Q: What does r2SCAN+U give for CoCrCuO4 (P4_122, no. 91)?
A: The net moment is 0.57 μB/atom.

Q: What does r2SCAN+U+rVV10 give for Cl6CsMo (R3m, no. 160)?
A: The net moment is 0.12 μB/atom.

Task: estimate the r2SCAN+rVV10 result for Np2Te6ThTl3 (C2/m, no. 12).
Answer: net moment 0.00 μB/atom

Task: estimate the r²SCAN result for Ag2EuF8Na (I422, no. 97).
Answer: net moment 0.67 μB/atom

Task: estimate the r²SCAN result for matlockite-type ClGdO.
Answer: net moment 0.00 μB/atom

Task: estimate the r2SCAN+rVV10 result for NaPaS4Y (Imma, no. 74).
Answer: net moment 0.14 μB/atom

Q: What does r²SCAN give for Y3Fe2Si3 (Cmcm)?
A: The net moment is 0.00 μB/atom.

Q: What does r2SCAN+U give for Mg2O6ScW (P1, no. 1)?
A: The net moment is 0.00 μB/atom.